Computed values

Compound, Space group, Method, Result
Rb2KTaSe4, I-42m, r2SCAN+rVV10, average QTAIM charge of Rb 0.81 e; average QTAIM charge of K 0.82 e; average QTAIM charge of Ta 1.86 e; average QTAIM charge of Se -1.07 e
triclinic Mn3CrO6, No. 1, r2SCAN+U, average QTAIM charge of Mn 1.79 e; average QTAIM charge of Cr 1.89 e; average QTAIM charge of O -1.21 e
tetragonal Y2Pd3AlGe4, No. 115, r²SCAN, average QTAIM charge of Y 1.76 e; average QTAIM charge of Pd -0.97 e; average QTAIM charge of Al 1.72 e; average QTAIM charge of Ge -0.58 e
tetragonal TiCrCu4Al2, No. 123, r²SCAN, average QTAIM charge of Ti 1.34 e; average QTAIM charge of Cr 0.68 e; average QTAIM charge of Cu -1.14 e; average QTAIM charge of Al 1.28 e
cubic AgMn2Te4, No. 227, r2SCAN+rVV10, average QTAIM charge of Ag 0.10 e; average QTAIM charge of Mn 0.93 e; average QTAIM charge of Te -0.49 e
monoclinic Sc8PdZn2, No. 12, r²SCAN, average QTAIM charge of Sc 1.13 e; average QTAIM charge of Pd -3.44 e; average QTAIM charge of Zn -2.79 e
tetragonal InPO3, No. 114, r2SCAN+rVV10, average QTAIM charge of In 0.88 e; average QTAIM charge of P 3.85 e; average QTAIM charge of O -1.58 e
Tl2EuCl8, P2/c, r2SCAN+rVV10, average QTAIM charge of Tl 1.33 e; average QTAIM charge of Eu 1.77 e; average QTAIM charge of Cl -0.55 e
triclinic C12H8ClN3OS, No. 2, r2SCAN+rVV10, average QTAIM charge of C 0.25 e; average QTAIM charge of H 0.16 e; average QTAIM charge of O -1.14 e; average QTAIM charge of N -0.97 e; average QTAIM charge of S 0.01 e; average QTAIM charge of Cl -0.26 e
tetragonal IrPd4In5, No. 123, r²SCAN, average QTAIM charge of Ir -0.96 e; average QTAIM charge of Pd -0.61 e; average QTAIM charge of In 0.68 e
orthorhombic La2Se2S, No. 72, r2SCAN+rVV10, average QTAIM charge of La 1.88 e; average QTAIM charge of Se -1.28 e; average QTAIM charge of S -1.22 e
Sr6P2NCl3, C2/m, r2SCAN+rVV10, average QTAIM charge of Sr 1.45 e; average QTAIM charge of P -2.01 e; average QTAIM charge of N -2.03 e; average QTAIM charge of Cl -0.89 e
ScCu3, Pmmn, r²SCAN, average QTAIM charge of Sc 1.56 e; average QTAIM charge of Cu -0.52 e
monoclinic Sr3Ir4Ga2, No. 12, r²SCAN, average QTAIM charge of Sr 1.35 e; average QTAIM charge of Ir -1.13 e; average QTAIM charge of Ga 0.23 e
TlInGa2Br8, I-4m2, r2SCAN+rVV10, average QTAIM charge of Tl 0.74 e; average QTAIM charge of In 0.80 e; average QTAIM charge of Ga 1.41 e; average QTAIM charge of Br -0.54 e
monoclinic FeNb3Se10, No. 6, r2SCAN+rVV10, average QTAIM charge of Fe 0.78 e; average QTAIM charge of Nb 1.63 e; average QTAIM charge of Se -0.57 e
hexagonal CrRh3, No. 194, r²SCAN, average QTAIM charge of Cr 1.01 e; average QTAIM charge of Rh -0.34 e
tetragonal Ti4TaZn3, No. 123, r²SCAN, average QTAIM charge of Ti 1.03 e; average QTAIM charge of Ta -0.89 e; average QTAIM charge of Zn -1.07 e
Hf2Hg, I4/mmm, r²SCAN, average QTAIM charge of Hg -1.35 e
monoclinic KDyP4O12, No. 15, r²SCAN, average QTAIM charge of K 0.90 e; average QTAIM charge of Dy 2.38 e; average QTAIM charge of P 3.88 e; average QTAIM charge of O -1.57 e
tetragonal PtGe4, No. 125, r²SCAN, average QTAIM charge of Pt -1.04 e; average QTAIM charge of Ge 0.26 e
hexagonal MnPdGe, No. 189, r²SCAN, average QTAIM charge of Mn 0.86 e; average QTAIM charge of Pd -0.61 e; average QTAIM charge of Ge -0.25 e
orthorhombic BaSr2Ga2Sn2, No. 71, r²SCAN, average QTAIM charge of Ba 1.21 e; average QTAIM charge of Sr 1.35 e; average QTAIM charge of Ga -0.60 e; average QTAIM charge of Sn -1.35 e
alpha-FeSO3·3H2O, -, r2SCAN+U+rVV10, average QTAIM charge of Fe 1.55 e; average QTAIM charge of H 0.64 e; average QTAIM charge of S 2.60 e; average QTAIM charge of O -1.33 e
orthorhombic Cs4Au2Cl, No. 43, r²SCAN, average QTAIM charge of Cs 0.72 e; average QTAIM charge of Au -0.90 e; average QTAIM charge of Cl -0.87 e
Ba6AgAu2, Pnnm, r²SCAN, average QTAIM charge of Ba 0.87 e; average QTAIM charge of Ag -1.59 e; average QTAIM charge of Au -1.81 e
orthorhombic Ca2Ir2B, No. 71, r²SCAN, average QTAIM charge of Ca 1.31 e; average QTAIM charge of Ir -1.32 e; average QTAIM charge of B 0.01 e
tetragonal HfMoO4, No. 141, r2SCAN+U, average QTAIM charge of Hf 2.77 e; average QTAIM charge of Mo 2.38 e; average QTAIM charge of O -1.29 e
triclinic C4H8CuO6, No. 2, r2SCAN+rVV10, average QTAIM charge of Cu 1.21 e; average QTAIM charge of H 0.35 e; average QTAIM charge of C 0.84 e; average QTAIM charge of O -1.23 e
C5H9GdN2O8, C2221, r2SCAN+rVV10, average QTAIM charge of N -1.34 e; average QTAIM charge of H 0.28 e; average QTAIM charge of Gd 2.31 e; average QTAIM charge of C 1.64 e; average QTAIM charge of O -1.29 e
monoclinic BaAg2Bi2, No. 11, r2SCAN+rVV10, average QTAIM charge of Ba 1.31 e; average QTAIM charge of Ag -0.28 e; average QTAIM charge of Bi -0.38 e
Ca2Ni3RhSi4, P-4m2, r²SCAN, average QTAIM charge of Ca 1.37 e; average QTAIM charge of Ni -0.71 e; average QTAIM charge of Rh -1.17 e; average QTAIM charge of Si 0.14 e